Calculated properties

- O vacancy (V_O) in an MIM stack of amorphous SiO2 with TiN(001) electrodes, 1.7 more O atoms/nm², 2.0 Å from the electrode's outer plane at interface 1, at a site bonded to 2 Si + 1 Ti, 8.6×10¹³ per cm²: GGA-PBEsol (remark: one site in one model; only its sign was checked against measurements) ΔΦe, positive for increasing effective work function 0.02 eV